DFT results

A Fe dopant on a Si site in 4H-SiC (4H polytype, charge 0, spin 2, on the hexagonal site of Si, about Cs symmetry, nucleus: C with 3 Si at 1.86 Å and 1 Fe at 1.98 Å, 1.98 Å from the atom with the most spin) was studied in HSE06 hybrid DFT, where its ¹³C hyperfine tensor eigenvalue with the smallest absolute value equals 3.23 MHz, its middle principal component of the carbon-13 HFC tensor (ordered by magnitude) equals 4.82 MHz, its largest-magnitude principal value of the ¹³C hyperfine tensor equals 15.5 MHz and its core-polarization contribution to the ¹³C isotropic hyperfine coupling constant equals -3.33 MHz.